Calculated properties

orthorhombic ordered WGe₀.₅Si₁.₅(010) (Amm2), 6.9 Å film by GGA-PBE (remark: doubtful: it includes the strain energy of another functional's geometry) -> surface energy γ 2.08 J/m2
monoclinic Co₃F₈Li₄O (Cm), Mn incorporated on the Co sublattice (Mn_Co) (site 2 of 3), 1 in 9 by GGA-PBEsol -> M_tot per cell 27 Bohr magnetons, maximum site-projected spin moment 3.171 Bohr magnetons
orthorhombic ordered Sn₀.₅Si₀.₅O₂ (Cmmm), neutral vacant Si site (Va_Si), 24-atom cell, from the pure elements by MACE-MPA-0 (machine-learned potential) -> energy of formation 12.88 eV
monoclinic MoS₇TeW₃ (Cm), isolated sheet, 2 layers by DFT-LDA (remark: doubtful) -> ionization potential 4.90 eV
3C-carborundum(110) (F4̄3m), 12.3 Å film, hydrogen-capped by HSE06@PBE -> calculated direct band gap 2.769 eV [experiment: bulk SiC (3C, F-43m): smallest direct gap = 6.0 eV (298 K)]
monoclinic GeNi₆Pt₂Si₇ (Pm), Al incorporated on the Ni sublattice (Al_Ni) (site 6 of 6), 16.7% Al by r2SCAN meta-GGA -> density of electronic states g(E) within roughly 0.4 eV on either side of the Fermi level 0.315 states/eV per atom
WMo2Ge4Si2 (C2/m) by SevenNet-l3i5 (machine-learned potential) -> B_0 188 GPa
trigonal Mo₂Nb (P3̄m1) by GGA-PBEsol -> volume 16.0 Å^3/atom
KAuO2 (P21/c) by GGA-PBEsol -> density 6.972 g/cm3, average nearest-neighbor distance 2.149 Å, lattice parameter a 5.769 Å, cell parameter along the b axis 4.030 Å, c 5.560 Å, angle β between the conventional lattice vectors a and c 98.89 degrees [experiment: KAuO2 (Pmmm): density = 7.06 g/cm³ (X-ray powder diffraction)]
GeBiSbTe4 (R3m) by vdW-DF-cx -> calculated band gap 0.27 eV [experiment: GeBiSbTe4 (trigonal, R-3m): band gap = 0.2 eV]
trigonal Ge₃Si₂Sn (P3m1) by PET-OMAD-S (machine-learned potential) -> Voigt–Reuss–Hill shear modulus 32.15 GPa, Hill Young's modulus E_H 82.62 GPa, elastic modulus C11 112.0 GPa, elastic modulus C12 41.06 GPa, elastic modulus C13 36.11 GPa, elastic modulus C33 126.2 GPa
monoclinic ordered Ge₀.₆Si₀.₄ (Cm), neutral vacant Si site (Va_Si) (site 2 of 4), 30-atom cell, Si-rich by GGA-PBEsol (remark: doubtful) -> energy of formation 2.38 eV
TaTiN2 (P-6), Bi substituting for Ta (3-fold site), 11.1% Bi by PW91 -> density of electronic states g(E) within roughly 0.4 eV on either side of the Fermi level 0.350 states/eV per atom
CuAgGa2Se4 (I-4), Pd substituting for Cu, 1 in 4 by r2SCAN meta-GGA -> lattice parameter a 5.854 Å, c 10.99 Å, ⟨d⟩ from the doped site to its 4 NNs 2.511 Å, volumetric strain based on volume per atom 0.891 %
monoclinic AlGa₂In₃N₆ (Cm) by PBE+D3(BJ) -> volume 13.5 Å^3/atom
WMoSi4 (Cmmm) by SevenNet-l3i5 (machine-learned potential) -> heat of formation -0.44 eV/atom
In6SbAs2P3 (P31m) by r2SCAN meta-GGA -> lattice parameter a 7.426 Å, c 7.060 Å, density 5.189 g/cm3, average nearest-neighbor distance 2.601 Å, minimum interatomic distance 2.568 Å
monoclinic NbO₅Ta (Pm), neutral vacant O site (Va_O) (site 4 of 5), 28-atom cell, from the pure elements by SevenNet-l3i5 (machine-learned potential) -> energy of formation 5.39 eV
rhombohedral InN₄ScY₂ (R3̄m) by GGA-PBE -> average electron effective mass 0.41 m0
tetragonal BiO₂Y₂ (I4/mmm) by GGA-PBE -> heat of formation -2.69 eV/atom
tetragonal ordered Sn₀.₅Si₀.₅C (P4̄m2) by MACE-MPA-0 (machine-learned potential) -> B_0 152 GPa
AgAlTe2 (I-42d) by GGA-PBE (remark: doubtful) -> ⟨ε_∞⟩ 8.834
tetragonal GeLi₂PbSe₄ (I4̄), Sn incorporated on the Pb sublattice (Sn_Pb), 1 in 4 by HSE06@PBE -> calculated largest energy gap near the Fermi level 0.901 eV, calculated HOMO-LUMO gap 0.901 eV
monoclinic MoNi₂Pt₂Ti(010) (Cm), 4.1 Å film by DFT-LDA (remark: doubtful: it includes the strain energy of another functional's geometry) -> surface energy γ 3.03 J/m2